First-principles data

optB88-vdW//r2SCAN+rVV10 gives an inhibitor layer of pivalic acid (bound by tBuCOOH + NH2* → C5H9O2* + NH3) on a-Si3N4 with an areal density of 4.3 per nm² for NH2 and 4.3 per nm² for NH (1.16 nm² supercell) (remark: r2SCAN+rVV10 missed its lab check on layers' densities and losses; one patch of a glass that a learned potential made; the slab has a lower form) a saturation coverage (until sites run out or further molecules gain over 0.6 eV less than the first) of 3.4 molecules per nm².
optB88-vdW//r2SCAN+rVV10 predicts that an inhibitor layer of butanethiol (bound by BuSH + F* → C4H9S* + HF) on amorphous HfO2 with 6.7 × 10¹⁴ F atoms/cm² (1.19 nm² supercell) (remark: r2SCAN+rVV10 missed its lab check on layers' densities and losses; one patch of a glass that a learned potential made; sensitive to the site; the full layer is unfavourable at 200 °C and 100 Pa; the slab has a lower form; this layer may not form) has a saturation coverage (until sites run out or further molecules gain over 0.8 eV less than the first) of 4.2 molecules per nm².
optB88-vdW//r2SCAN+rVV10 gives an inhibitor layer of butylamine (bound by BuNH2 + OH* → C4H10N* + H2O) on amorphous SiO2 surface with an OH density of 4.1 nm⁻² (1.45 nm² supercell) (remark: r2SCAN+rVV10 missed its lab check on layers' densities and losses; one patch of a glass that a learned potential made; the full layer is unfavourable at 200 °C and 100 Pa; the slab has a lower form; this layer may not form) a saturation coverage (until sites run out or further molecules gain over 0.6 eV less than the first) of 3.4 molecules per nm².
optB88-vdW//r2SCAN+rVV10 predicts that an inhibitor layer of benzotriazole (bound by benzotriazole + OH* → C6H4N3* + H2O) on amorphous Al2O3 with 7.2 OH per nm² (1.11 nm² cell) (remark: r2SCAN+rVV10 missed its lab check on layers' densities and losses; one patch of a glass that a learned potential made; the slab has a lower form) has a saturation coverage (until sites run out or further molecules gain over 0.8 eV less than the first) of 3.6 molecules per nm².